tetragonal CrBO₄ in I-4 by DFT-r2SCAN (remark: doubtful) => hole mass (harmonic mean over directions) 4.243 m_e
orthorhombic Ga₄GeO₄ in Cmc2₁ by DFT-r2SCAN => hole mass (harmonic mean over directions) 2.487 m_e
rhombohedral SrAsH in R3m, under biaxial strain of -1.5% in the (0001) plane by PBEsol+D3 => hole mass (harmonic mean over directions) 0.232 m_e, energy relative to the unstrained cell 2.390 meV/atom, mean in-plane stress, positive in tension -1.150 GPa
tetragonal CaTiO3 in I4/mcm, +2.4% uniaxial strain along [100], other dimensions held by DFT (LDA) => hole mass (harmonic mean over directions) 1.799 m_e
cubic BaSiH₆ in Fm-3m by DFT-r2SCAN (remark: doubtful) => hole mass (harmonic mean over directions) 0.744 m_e
NaAgI6 in P-1, +0.75% biaxial strain in the (001) plane by GLLB-SC (remark: doubtful) => hole mass (harmonic mean over directions) 0.461 m_e
trigonal Ga₅Al₃Te₃Se₅ in P3m1, P = 0.5 GPa by rev-vdW-DF2 => hole mass (harmonic mean over directions) 0.321 m_e
BaTeBr6 in C2/m by DFT-PBEsol => hole mass (harmonic mean over directions) 0.296 m_e
orthorhombic Ag₂Li₂TiS₄ in Aem2 by DFT-r2SCAN => hole mass (harmonic mean over directions) 1.007 m_e
rhombohedral In₂S₂Se in R-3m by rMS-RPBEl => hole mass (harmonic mean over directions) 0.660 m_e
β-GaS, [11-20] axis strained by +1.5%, remaining dimensions unchanged by r2SCAN+D4 => hole mass (harmonic mean over directions) 0.555 m_e
Sb6TeO12 in R-3 by HLE16 (remark: doubtful) => hole mass (harmonic mean over directions) 5.020 m_e
monoclinic C₁₂H₉NOS₂ in P2₁/c, P = 1 GPa by r2SCAN+D3(BJ) => hole mass (harmonic mean over directions) 1.627 m_e
trigonal MgMn₅Te₆ in P3m1 by DFT-HSE06 => hole mass (harmonic mean over directions) 0.356 m_e, largest spin moment on one atom 4.554 μB
Sr2SiO4 in I4/mmm by DFT-r2SCAN => hole mass (harmonic mean over directions) 1.165 m_e, shear modulus (Hill average) 85.49 GPa, Young's modulus (Hill average) 213.4 GPa, elastic constant C11 230.1 GPa, elastic constant C12 98.57 GPa
β-PbO in Pbcm, +2.4% biaxial strain in the (100) plane by revTPSS (remark: doubtful) => hole mass (harmonic mean over directions) 2.077 m_e
BaAsO3 in Fm-3m by SCAN+rVV10 (remark: doubtful) => hole mass (harmonic mean over directions) 0.622 m_e
monoclinic C₄Cl₆ in C2/m, P = 1.5 GPa by r2SCAN+D3(BJ) => hole mass (harmonic mean over directions) 1.727 m_e
Ba3RhC3N3 in P63/m, at 4 GPa by DFT-r2SCAN => hole mass (harmonic mean over directions) 1.190 m_e
SNF3 in Pnma, at 4 GPa by rev-vdW-DF2 => hole mass (harmonic mean over directions) 2.094 m_e
rhombohedral LaInS₂ in R-3m by MS2 => hole mass (harmonic mean over directions) 0.398 m_e
rhombohedral Rb₃K₂CuAsP in R-3m, R-3m ordering, 100% unlike pairs by DFT (LDA) (remark: doubtful) => hole mass (harmonic mean over directions) 1.264 m_e
Mg3P2O8 in Cmce, on the lattice of Mg3V2O8 by MS-PBEl => hole mass (harmonic mean over directions) 3.074 m_e
rhombohedral AgNCO in R3m, at the lattice parameters of NaNCO by OFR2 => hole mass (harmonic mean over directions) 1.070 m_e
tetragonal Sr₄Zr₃O₁₀ in I4/mmm, uniaxially strained by +1% along [100] by DFT-PBEsol => hole mass (harmonic mean over directions) 1.366 m_e, energy relative to the unstrained cell 1.123 meV/atom, uniaxial stress, positive in tension 2.637 GPa
rhombohedral WMoO₆ in R3m by DFT-r2SCAN (remark: doubtful) => hole mass (harmonic mean over directions) 1.678 m_e
C7H9NO2S in P1, at 3 GPa by SCAN+rVV10 (remark: doubtful) => hole mass (harmonic mean over directions) 2.354 m_e
trigonal Ba₂CaTe₃ in P-3m1 by TASK => hole mass (harmonic mean over directions) 0.492 m_e
monoclinic C₁₆H₆Cl₂N₄ in P2₁/c, P = 2 GPa by DFT (LDA) => hole mass (harmonic mean over directions) 1.679 m_e
orthorhombic Tl₂Ga₂Se₃S in Fmm2 by DFT-PBEsol => hole mass (harmonic mean over directions) 0.492 m_e
tetragonal SbOBr in P4/nmm by optB88-vdW => hole mass (harmonic mean over directions) 0.815 m_e
GeS2 in P41212 by DFT-PBEsol => hole mass (harmonic mean over directions) 0.773 m_e